r2SCAN on r2SCAN+rVV10 geometries predicts that intact adsorbed O3 on bare TiO<sub>2</sub> anatase (101) surface (adsorbate coverage of 0.86 per nm²) has an adsorption-induced vacuum level shift ΔE<sub>vac</sub> (relative to the surface without adsorbate) of -0.14 eV.
r2SCAN+rVV10 predicts that a shorted capacitor of wurtzite Al0.67Sc0.33N (0001) between Ti-ended TiN(111) electrodes (8 cation planes thick, ordered alloy with zigzag chains of the rarer cation, rock-salt TiN strained to fit the film, abrupt single-domain model, with Sc in place of all the outermost cations at its top interface, polarized toward the top interface) (remark: not checked against measurements; the electrode is strained by up to 5.6%) has an internal electric field along the film normal (positive along the polarization) of 5.1 MV/cm.
r2SCAN-D4/SMD//B3LYP-D4 gives the aqueous cleavage of the Si-O bond of Si(OSiH3)3-OH (a cluster model of SiO2) by NH3 (3 further explicit waters, etchant at 1 mol/L, associative path) (remark: this method missed its lab check; the change with temperature is unreliable) a log10(k<sub>Eyring</sub>/s⁻¹) per bond at 80 °C with 1 mol/L etchant of -7.1.
r2SCAN ΔSCF gives the nearest metal to an H on metal at an O vacancy holding two H (charge +2) in amorphous mixed oxide of indium, gallium and zinc in the atomic proportions 1:3:6 (remark: not checked against measurements; a learned potential made the glass; some sites aren't minima in HSE06; some sites include a lasting rearrangement of the glass) a 1-standard-deviation spread of the Ga 2p XPS chemical shift over the 6 sites at which that atom is gallium of 0.21 eV.
PBEsol on HSE06 geometries predicts that interstitial O (charge +1; spin moment 1 μB; 0.6 Å into the amorphous HfO2 from the interface; nearest its centre are O at 0.0 Å, O at 1.3 Å and Hf at 2.4 Å) in a stack of amorphous SiO<sub>2</sub> with an amorphous HfO<sub>2</sub> overlayer (remark: atoms' shifts narrowly missed their lab check; one small model of the interface; a lower structure may be missing) has a defect-induced initial-state O 1s core-level shift for one atom 3.5 Å from the defect center of 1.01 eV, a defect-induced initial-state O 1s core-level shift for one atom 3.6 Å from the defect center of 1.16 eV, a defect-induced initial-state O 1s core-level shift for one atom 3.7 Å from the defect center of 0.23 eV and a defect-induced initial-state Hf 4f core-level shift for one atom 3.8 Å from the defect center of 0.31 eV.
G0W0@r2SCAN + r2SCAN+rVV10 relaxation energies predicts that Mo on Ge's site in Ge4Se3S [P-1] (an ordered alloy, on the 2i site with 1 S + 2 Se neighbours at a mean 2.53 Å) (remark: less sure for a partly filled d or f shell; a charge may not be stable; not converged with the cell's size; not checked against measurements) has a (-/2-) charge transition level above the VBM of 1.25 eV.
HISS gives an O vacancy near the interface of amorphous Al2O3 on monolayer MoS2 (6.3 Å into the amorphous Al2O3 from interface 2, at a site bonded to 3 Al) (remark: one site in one model; one charge is only metastable; includes a wider rearrangement of the stack; not converged with the cell's size; an unsure charge correction; the same calculation in HSE06 missed its lab check) a +1/0 transition energy above the valence-band top of single-layer MoS<sub>2</sub> of 2.22 eV.
PBEsol on rescaled r2SCAN geometries predicts that a freestanding 3.14-nm-thick (001)-oriented thin film of IrSi [Pnma, No. 62] (atomic layers: 40, termination: Si on Ir (both surfaces), as-cut outer layer spacing: 0.89 Å) has a DOS at E<sub>F</sub> of 0.389 states/(eV atom).
r2SCAN gives an extra Y atom in amorphous Ni50Ta50 (relaxed from the largest voids, mean over sites) (remark: not checked against measurements; a learned potential made the glass; other atoms move most in some hops) an E<sub>sol</sub> at the saddle point of the easiest hop, referenced to bulk Y of 3.63 eV.
rev-vdW-DF2 predicts that the band of the umbrella of CH3 bonded to O (2 modes per cell) at the reacting site after the step O-Hf(OMe)3* + H2S → O-Hf(OMe)2(SH)* + MeOH (earlier: Hf(OMe)4 monomer binds at O-H and loses OMe as MeOH) on α-cristobalite SiO<sub>2</sub>(101) surface with 4.9 single silanol groups per nm² (slab model with a cell area of 1.6 nm²) (remark: such values missed their lab check in r2SCAN+rVV10; the product may have lower forms) has an intensity-weighted harmonic frequency ΣI_iω_i/ΣI_i of 1428 cm-1.
HSE06 on r2SCAN geometries gives an O atom (bonded to 1 In, 1 Ga and 1 Zn; 3.46 Å from the defect) at an O vacancy (charge +2; the missing O was bonded to 1 In, 2 Ga and 1 Zn; nearest metals In at 2.3 Å, Ga at 2.3 Å, Ga at 2.4 Å, Zn at 2.9 Å and Ga at 3.0 Å) in amorphous mixed oxide of indium, gallium and zinc in the atomic proportions 3:2:1 (remark: such values missed their lab check; a learned potential made the glass; the sign means little, as η is near 1) a ¹⁷O quadrupolar coupling constant C_Q of 4.53 MHz.
HSE06 predicts that interstitial Si in ordered Mg<sub>0.125</sub>Zn<sub>0.875</sub>Se [F-43m, No. 216] (chemically ordered alloy) (remark: a lower state may be missing; the host's gap may be too narrow; this method missed its lab check) has a (2+/0) charge transition level above the VBM of 1.55 eV and a (2+/0) charge transition level below the CBM of 0.95 eV.
HSE06 predicts that substitutional Ni on the Al site in wurtzite AlN [P6<sub>3</sub>mc, No. 186] (charge 0, spin 3/2, about C3v symmetry, nucleus: Al with 4 N at 1.88 to 1.90 Å, 3.11 Å from the atom with the most spin, mean of 6 alike) has a ²⁷Al quadrupolar coupling constant of 1.44 MHz, an asymmetry of the EFG tensor of 0.74, a ∫(ρ↑ − ρ↓) dV over the atom's Voronoi cell of 0.007 electrons, a spin-up minus spin-down p occupation in the atom's PAW sphere of 0.001 electrons and a d-orbital spin population in the atom's PAW sphere of 0.003 electrons.
HISS + one-dimensional multiphonon theory with HSE06 coupling predicts that a F–Ti defect pair (F<sub>O</sub>–Ti<sub>Hf</sub>) in monoclinic HfO<sub>2</sub> [P2<sub>1</sub>/c, No. 14] (3-fold Hf-coordinated O site, mean distance 2.08 Å, total magnetic moment 1 μB for q = 0 and 2 μB for q = -1) (remark: from an extrapolated curve; such values missed their lab check badly, and real capture can be far faster) has an electron capture cross section by direct multiphonon emission at room temperature for the defect in charge state 0 of 1.7e-14 cm².
harmonic transition-state theory on rev-vdW-DF2 predicts that the reaction Al(CH<sub>3</sub>)<sub>3</sub>F* + ZrF<sub>3</sub>* → Al(CH<sub>3</sub>)<sub>2</sub>F* + Zr(CH<sub>3</sub>)F<sub>3</sub>* on Al-terminated D023-ZrAl<sub>3</sub>(110) (remark: this method missed its lab check on barriers; the saddle is only one stage's, and another may be higher; DFT didn't follow the whole path) has a lg(k<sub>f</sub>/s⁻¹) at 200 °C, site-normalised, unit coverages of 8.9, a lg(k<sub>f</sub>/s⁻¹) at 300 °C, site-normalised, unit coverages of 9.7, a lg(k<sub>f</sub>/s⁻¹) at 400 °C, site-normalised, unit coverages of 10.2 and a log10(k<sub>rev</sub>/s⁻¹) at 300 °C, per site at unit coverages of 1.8.
rev-vdW-DF2 gives the reaction Ru(Me-amd)2(CO)* → Ru(Me-amd)2* + CO* on Al/Ru-terminated RuAl(110) (Me-amd: N,N'-dimethylacetamidinate) (remark: this method missed its lab check; the saddle has no imaginary mode on a rigid slab; the barrier may be too low, as DFT didn't follow the whole path) a forward activation barrier from the adsorbed reactant of 0.16 eV.